Calculated properties

Calculations on the reaction O-H* + (O)2GaEt* → (O)3Ga* + C2H6 (later ligand exchange; following O-H* + GaEt3 → O-GaEt2* + C2H6 and then O-H* + O-GaEt2* → (O)2GaEt* + C2H6; the grafted Ga is bonded to two O and one OH of the surface) on hydroxylated α-Al2O3(0001) surface bearing 15.3 bridging OH per nm² (slab area 1.37 nm² per cell) with rev-vdW-DF2//r²SCAN+rVV10 (remark: not checked against measurements) yield a ΔE_rxn (to separated products) of 0.45 eV, a reaction energy excluding product desorption of 0.31 eV and an energy change on desorption of the product molecule (adsorbed → gas) of 0.14 eV.
Calculations on the reaction SbCl3(g) → SbCl2* + Cl* (dissociative adsorption; SbCl2 goes to the Si rest atom and Cl to the Si adatom) at an adatom and the nearest rest atom (bare Si and bare Si) on clean adatom-covered Si(111)-(2×2) surface (periodic surface cell, 1.54 nm²) with r²SCAN+rVV10 (remark: not checked against measurements; other bonds change too) yield a reaction energy ΔE, separated reactants → product of -1.98 eV.
Calculations on SiH3Cl* → SiH3* + Cl* on the Si-terminated MnP-type RhSi(011) surface (b < a < c setting) with 12.6 Si nm⁻² preadsorbed (cell cross-section 1.58 nm^2) with optB88-vdW//rev-vdW-DF2 (remark: not checked against measurements; the surface itself rearranges; the search may have missed a lower arrangement of the layer) yield a surface reaction energy ΔE, each adsorbate in its own cell of -0.87 eV.
Calculations on the reaction CH3C(O)CHC(CH2)O* → CH3CCHC(CH2)O* + O* on Al-terminated Ni2Al3(10-11) with RPBE//rev-vdW-DF2 (remark: not checked against measurements) yield a surface reaction energy ΔE, each adsorbate in its own cell of -0.84 eV.
Calculations on the reaction Ni(CH3CH(CH3)NCHCHNC(CH3)CH3)(iPr-dad)* → Ni(iPr-dad)* + CH3CH(CH3)NCHCHNC(CH3)CH3* on Ni/Si-terminated NiSi(010) (axes b < a < c) (iPr-dad: 1,4-diisopropyl-1,4-diazabutadiene) with rev-vdW-DF2 (remark: this method puts whole depositions too far uphill; the surface itself rearranges) yield a surface reaction energy ΔE, each adsorbate in its own cell of -1.93 eV.
Calculations on the reaction Al-O + NH3 → Al-NH2 + H-O of one molecule with one Al-O bond in amorphous LaAlO3 (mean over 3 typical bonds) with PBE0-D3(BJ) on r²SCAN+rVV10 geometries (remark: the same calculation in r2SCAN+rVV10 missed its lab check on reaction energies; a learned potential made the glass; the search is unsure in glasses with a metal; at some sites the attacked bond doesn't fully break; at some sites the search may have missed a lower form; at some sites it includes a lasting rearrangement of the glass) yield an energy change on reaction, starting from the free gas and the gas-free glass (negative when favoured) of 1.35 eV.
With RPBE//rev-vdW-DF2, we obtain for the reaction CH3CH* → CH2CH* + H* on Al/Cu-terminated θ-CuAl2(101) (remark: not checked against measurements) a surface reaction energy ΔE, each adsorbate in its own cell of 0.11 eV.
With optB88-vdW//rev-vdW-DF2, we obtain for the reaction N2O* → NO* + N* on Rh(111) precovered with 9.9 CO per nm² (1.01 nm² cell) (remark: not checked against measurements) a surface reaction energy ΔE, each adsorbate in its own cell of -0.69 eV.
Calculations on the reaction SiH3I* → SiH3* + I* on Si/Ti-terminated C54-TiSi2(131) (axes a < b < c) with r²SCAN+rVV10//rev-vdW-DF2 (remark: not checked against measurements) yield a surface reaction energy ΔE, each adsorbate in its own cell of -1.26 eV.
With r²SCAN+rVV10, we obtain for the etch step HF(g) → F (on 1 W) + H (on 1 O) (HF splitting its H-F bond, starting over W and O) on m-WO3(001), clean surface (1.08 nm^2 surface supercell) (remark: not checked against measurements; the product is barely a minimum) a ΔE_rxn (separated reactants → product) of -0.80 eV.
With r²SCAN+rVV10//rev-vdW-DF2, we obtain for H2O* → OH* + H* on Ru(0001) already carrying 2.9 × 10¹⁴ PF3/cm² (cell cross-section 1.02 nm^2) (remark: not checked against measurements) a surface reaction energy ΔE, each adsorbate in its own cell of -0.45 eV.
With optB88-vdW//rev-vdW-DF2, we obtain for the surface reaction SiH4* + I* → SiH3* + HI* on the Si-terminated Mo5Si3(110) surface (remark: not checked against measurements) a surface reaction energy ΔE, each adsorbate in its own cell of 1.27 eV.
Calculations on AlH(CH3)2Cl(a) → AlH(CH3)Cl(a) + CH3(a) at the Al-terminated NiAl(100) surface with optB88-vdW//rev-vdW-DF2 (remark: this method puts whole depositions too far uphill; a bond is so stretched that an adsorbate may be little more than its pieces) yield a surface reaction energy ΔE, each adsorbate in its own cell of -0.58 eV.
With optB88-vdW//rev-vdW-DF2, we obtain for SiH3CH3* → SiH2CH3* + H* on the Ni-terminated (100) surface of δ-Ni2Si (b < a < c setting) with 2.9 PF3/nm² preadsorbed (cell cross-section 1.05 nm^2) (remark: not checked against measurements; it may split as it lands; the layer rearranges into a higher form than its reference, and a lower one may exist) a surface reaction energy ΔE, each adsorbate in its own cell of -0.31 eV.
With RPBE//rev-vdW-DF2, we obtain for CH3OH* → CH2OH* + H* on Mo(321) already carrying 9.0 × 10¹⁴ CO/cm² (cell cross-section 1.11 nm^2) (remark: not checked against measurements; the layer rearranges into a higher form than its reference, and a lower one may exist; the layer has a lower arrangement that the search missed; the search may have missed a lower arrangement of the layer) a surface reaction energy ΔE, each adsorbate in its own cell of 0.63 eV.
Calculations on the ligand transfer F* + SOCl2 → Cl* + SOFCl, which hands Cl to a top Al atom (originally bonded to 5 F) on alpha-AlF3 (01-12), 5-fold coordinated site (1.92 nm^2 surface supercell) with HSE06-D3(BJ)//r²SCAN+rVV10 (remark: not checked against measurements; the ligand ends on another atom) yield a reaction energy at infinite separation of both reactants and products of 0.23 eV and an energy of the desorbed gaseous product relative to its adsorbed state of 0.14 eV.
Calculations on the reaction Zr-O + CH3OH → Zr-OCH3 + H-O of one molecule with one Zr-O bond in amorphous-phase ZrO2 (minimum encountered when sampling such bonds) with PBE0-D3(BJ) on r²SCAN+rVV10 geometries (remark: the same calculation in r2SCAN+rVV10 missed its lab check on reaction energies; a learned potential made the glass; the search is unsure in glasses with a metal; the attacked bond doesn't fully break) yield an energy change on reaction, starting from the free gas and the gas-free glass (negative when favoured) of -0.22 eV.
With optB88-vdW//rev-vdW-DF2, we obtain for the reaction of adsorbed ZrF4 with adsorbed AlI3 to adsorbed AlFI3 and adsorbed ZrF3 on Al-terminated D0₂₃-ZrAl3(110) (remark: this method puts whole depositions too far uphill) a surface reaction energy ΔE, each adsorbate in its own cell of 1.35 eV.
With optB88-vdW//rev-vdW-DF2, we obtain for the reaction Ti(CH3)Cp2* → TiCp2* + CH3* on Si-terminated TiSi(210) (axes b < c < a) (remark: this method puts whole depositions too far uphill; the surface itself rearranges) a surface reaction energy ΔE, each adsorbate in its own cell of 0.12 eV.
With HSE06-D3(BJ)//r²SCAN+rVV10, we obtain for the reaction O-SiH2(NEt2)* + H2O → O-SiH2(OH)* + HNEt2 (co-reactant's ligand exchange; following O-H* + SiH2(NEt2)2 → O-SiH2(NEt2)* + HNEt2; the grafted Si is bonded to one O of the surface) on monoclinic HfO2(-111) with hydroxyl coverages of 2.3 OH/nm² (terminal) and 2.3 OH/nm² (bridging) (periodic surface cell, 1.31 nm²) (remark: not checked against measurements; the by-product is still bonded) a product-complex energy relative to the separated reactants (products adsorbed, not yet desorbed) of -0.49 eV and an energy needed to release the adsorbed product into the gas phase of 0.15 eV.
Calculations on the reaction WF6 → WF5* + F* (dissociative adsorption) on pristine Ti(0001) surface (periodic surface cell, 1.19 nm²) with rev-vdW-DF2//r²SCAN+rVV10 (remark: not checked against measurements; its electronic state is in doubt; other bonds change too; r2SCAN+rVV10's magnetism here may be an artefact) yield a reaction energy ΔE, separated reactants → product of -8.69 eV.
Calculations on SiBr2Cl2* → SiBrCl2* + Br* on the Mo/Si-terminated (110) surface of tetragonal MoSi2 with RPBE//rev-vdW-DF2 (remark: not checked against measurements) yield a surface reaction energy ΔE, each adsorbate in its own cell of -0.54 eV.
With rev-vdW-DF2, we obtain for the decomposition of chemisorbed or physisorbed CH2C(CH)CH2 to surface-bound CH2C(C)CH2 and H on Al/Ru-terminated RuAl(110) (remark: not checked against measurements) a surface reaction energy ΔE, each adsorbate in its own cell of -0.03 eV.
Calculations on the reaction O-H* + In(EtCp) → O-In* + EtCpH (first ligand exchange) on hydroxylated bixbyite In2O3(111) (3.4 bridging OH nm⁻²) (periodic surface cell, 1.78 nm²) with RPBE//r²SCAN+rVV10 (remark: not checked against measurements) yield an E_rxn (separated products vs. separated reactants) of 0.32 eV, a reaction energy ΔE, separated reactants → separated products, at the most favorable site found of -0.10 eV, a product-complex energy relative to the separated reactants (products adsorbed, not yet desorbed) of 0.80 eV and an energy needed to release the adsorbed product into the gas phase of -0.48 eV.